First-principles data

crystal & symmetry & case & method & result \\
\hline
In5ScN6 & R3, #146 & on the lattice of In5AlN6 & rSCAN & hole conductivity effective mass (directional harmonic mean) 0.433 m0 \\
Na2CuP & Cmcm & -1.2% uniaxial strain along [100] & PBEsol+D3(BJ) & computed energy band gap 0.6 eV \\
InSe (indium(II) selenide) & - & atomically thin sheet & DFT (LDA) & length of lattice vector a 3.970 angstrom; b lattice parameter 10.98 angstrom; average nearest-neighbor distance ⟨dNN⟩ 2.626 angstrom; thickness t measured between outermost atomic centres 3.352 angstrom; shortest Se–neighbor distance in the first coordination shell 2.626 angstrom; distance from selenium to the furthest atom in its first coordination sphere 2.671 angstrom \\
InGaAl2O6 & Cm & - & DFT-r2SCAN & computed direct band gap 3.562 eV \\
Sc2SeTe2 & - & atomically thin sheet & DFT-HSE06 & EA 4.4 eV \\
TiMoN2 & P-3m1, #164 & on the lattice of HfMoN2 & r²SCAN+rVV10 & average electron speed at the Fermi level 3.623 10⁵ m/s \\
MnPtS4 & P2/m & - & rev-vdW-DF2 & magnetization M 0.5 μB/atom \\
LaB6 (lanthanum hexaboride) & Pm-3m, #221 & - & PBEsol+D3(BJ) & computed energy band gap 0.0 eV \\